Computed values

Q: What does rVV10 give for Hf2WSe2Te4 (P3m1) (remark: without LO-TO splitting)?
A: The maximum zone-center phonon frequency (no LO-TO splitting) is 213 cm⁻¹.

Task: estimate the PET-OMat-S (machine-learned potential) result for Mg3SSe2 (Immm) (-1% biaxial strain in the (001) plane).
Answer: average lattice thermal conductivity at room temperature 5.850 W/mK and κ_l,avg (300 K, no isotope scattering) 5.952 W/mK